r²SCAN+rVV10 gives bare m-ZrO₂(001) + 11.2 HF(ads)/nm² in a rearranged geometry (A = 1.07 nm² per surface cell) (remark: a rebuilt layer, which a real surface needn't reach) a no. of broken back bonds (whole cell) of 4.